DFT results

Compound	Space group	System	Functional	Remark	Heat of formation [eV/atom]
Al2 Fe1 Ga4 Y2	I4/mmm	-	r²SCAN	-	-0.51
Pd5Ag3	Cmmm	-	HSE06	-	-0.09
Co3 Ta2 V1	P63/mmc	-	GGA-PBEsol	-	-0.32
In1 S1 Ti2	R-3m	-	MACE-MPA-0 (machine-learned potential)	-	-0.78
Ga3 In2 N7 Sc2	Cm	-	PET-MAD-S 1.6+D3(BJ) (machine-learned potential)	-	-0.73
Pb1 S1 Se1 Sn1	Pm	-	r²SCAN	doubtful: it includes the strain energy of another functional's geometry	-0.57
Co3 Mo1 Ni4	I4/mmm	-	SevenNet-l3i5 (machine-learned potential)	-	-0.06
Hf3Ti2W	Cmmm	-	r²SCAN	-	0.12
As4 Co1 Rh3 S4	R3	-	r²SCAN	-	-0.67
Ag5 Cu1 Sr6 Zn6	P-62m	-	r2SCAN+D3(BJ)	-	-0.15
Cs4 Ge1 Pb3 Sb4	Cm	-	BEEF-vdW	doubtful: it includes the strain energy of another functional's geometry	-0.29
Sn4 Sr3 Zn2	C2/m	-	PET-MAD-S 1.6 (machine-learned potential)	-	-0.60
Li2Ba2PSb	P-6m2	-	PET-OMat-S (machine-learned potential)	-	-0.91
TlSe-type In0.5Ga0.5Se	-	-	TM	doubtful: it includes the strain energy of another functional's geometry	-0.51
Ag4 Hf3 V3	Amm2	-	LDA	doubtful: it includes the strain energy of another functional's geometry	0.03
Fe1 Sb3 Se2 Te2 Y8	C2/m	-	r²SCAN	-	-1.34
Mg2SnZnO4	Pm	-	r2SCAN+rVV10	-	-2.08
Co8 Ni2 Pt1	C2/m	-	HSE06	doubtful: it includes the strain energy of another functional's geometry	-0.16
Ir1 La1 Sb1	P-62m	-	optB88-vdW	doubtful: it includes the strain energy of another functional's geometry	-0.79
Mo2 Ni3 Pt6 W1	Cmmm	-	MACE-MPA-0 (machine-learned potential)	-	-0.22
Ca1 O8 Zn7	P3m1	-	LDA	doubtful: it includes the strain energy of another functional's geometry	-1.85
C3 Ge1 Si4	Pmn21	-	r²SCAN	-	0.09
CoNi3	Imm2	-	r²SCAN	-	0.02
Hg4S3Te	Pmn21	-	PET-OMat-S (machine-learned potential)	-	-0.12
Al1 Cu4 Rh2 Ti5	I4mm	-	MACE-MPA-0 (machine-learned potential)	-	-0.36
ordered Mg0.5Cd0.5S0.5Se0.5	Pmc21	-	r²SCAN	-	-1.17
ZrIrAl2	Cmcm	-	SevenNet-l3i5 (machine-learned potential)	-	-0.86
Ge4 Hf3 Sb4 Sc1	I4mm	-	GGA-PBEsol	-	-0.57
Ag1 In3	P-6m2	-	HSE06	doubtful: it includes the strain energy of another functional's geometry	0.04
ordered ZrSe0.75Te1.25	Pm	two-dimensional (2D) nanosheet, 1-layer	LDA	doubtful: it includes the strain energy of another functional's geometry	-1.02
Cr1 Ga1 In1 O6 Sc1	R3	-	HSE06	-	-2.37
ordered ZrIrCuAl0.75Ga0.25	P-43m	-	r²SCAN	-	-0.68